Computed values

(100)-oriented YPd2Ge2 surface (I4/mmm), film thickness 8.4 Å
functional: DFT-HSE06
remark: doubtful: it includes the strain energy of another functional's geometry
specific surface energy: 1.4 J m-2

Ca2RuPt3Si4 (P-4m2), neutral Pt vacancy (5-fold site), 30-atom cell, from the pure elements
functional: DFT-PBEsol
defect formation enthalpy ΔHf: 2.8 eV

Ti5Se4 (I4/m)
functional: DFT-PBEsol
V/N: 18 A^3/atom

PtFeO2 (R-3m)
functional: DFT-r2SCAN
density of states within about 0.2 eV of the Fermi energy: 0.455 states/eV per atom
mean magnitude of the group velocity on the Fermi surface: 3.262 10⁵ m/s
spin polarization P close to the Fermi level: 2.75 %
maximum site-projected spin moment: 3.938 Bohr magnetons

(100)-oriented BaInGa2Ge surface (C2), film thickness 4.8 Å
functional: DFT-HSE06
work function φ: 3.7 eV

RbTe (P-62m)
functional: DFT-r2SCAN
V/N: 48 A^3/atom

ZrGe (Pnma)
functional: HISS+SOC
computed band gap Eg: 0.0 eV
expt.: band gap = 0 eV (metallic, no gap)

(100)-oriented Cs2TlVSe4 surface (I-42m), film thickness 4.2 Å
functional: HISS
valence band maximum below the vacuum level: 5.8 eV

Nb2Te (C2/m)
functional: DFT-r2SCAN
shortest interatomic contact: 2.774 Å

Ta2Nb3VC3 (P3m1), neutral V vacancy, 36-atom cell, from the pure elements
functional: DFT-PBEsol
defect formation enthalpy ΔHf: 4.7 eV

MnNiZn3Cd3 (Amm2)
functional: DFT-r2SCAN
magnetic moment: 0.5 Bohr magnetons per atom

InGaZnO4 (R3m), Re incorporated on the Ga sublattice, 1/4 substitution
functional: optB88-vdW
net spin magnetic moment per cell: 3.906 Bohr magnetons

μ-Ta6Co7
functional: DFT-PBEsol
remark: without LO-TO splitting
highest-frequency Γ mode without LO–TO splitting: 344 cm-1

VGe2 (P6_222)
functional: DFT-HSE06
compression modulus: 160 GPa

(100)-oriented Ti2Ag surface (I4/mmm), film thickness 4.4 Å
functional: DFT-r2SCAN
mean nearest-neighbour (NN) spacing: 2.675 Å
vertical distance between the film's topmost and bottommost nuclei: 3.474 Å
shortest interatomic contact: 2.473 Å

Mg3Y3Rh2Zn (P31m), neutral O interstitial, periodic cell with 27 atoms
functional: DFT-PBEsol
density of states within about 0.4 eV of the Fermi energy: 0.597 states/eV per atom